## amorphous InGaZnO₄ loaded with 1.7 nm⁻² HBr, starting from the bare surface, recoil ejection of Br from the surface, kick along the outward normal to the Br atom, which has 1 Br-Ga bond to the surface and lies 0.52 Å below the highest atom, 1.16 nm² cell at 0 K
r2SCAN molecular dynamics results
remark: not checked against measurements; a learned potential made the glass; from the kinematics of one elastic head-on hit from behind, so not a sputtering threshold
min. He ion impact energy for threshold recoil: 26.8 eV
min. Ne ion impact energy for threshold recoil: 7.55 eV
min. Ar ion impact energy for threshold recoil: 5.47 eV
min. Kr ion impact energy for threshold recoil: 4.87 eV
min. Xe ion impact energy for threshold recoil: 5.17 eV
threshold electron energy for knock-on ejection: 154 keV

## initially clean NiAl(110) with 4.3 Cl atoms added per nm², recoil ejection of Al from the surface, kick along the outward normal to the Al atom, which has 6 Al-Ni, 4 Al-Al and 1 Al-Cl bonds to the surface and lies 1.92 Å below the highest atom, 0.92 nm² cell at 0 K
r2SCAN molecular dynamics results
remark: not checked against measurements; it probably has to squeeze past another atom; a weaker kick sends it skimming sideways, and might free it in the end; from the kinematics of one elastic head-on hit from behind, so not a sputtering threshold
min. He ion impact energy for threshold recoil: 20.1 eV
min. Ne ion impact energy for threshold recoil: 9.23 eV
min. Ar ion impact energy for threshold recoil: 9.39 eV
min. Kr ion impact energy for threshold recoil: 12.3 eV
min. Xe ion impact energy for threshold recoil: 16.0 eV
threshold electron energy for knock-on ejection: 101 keV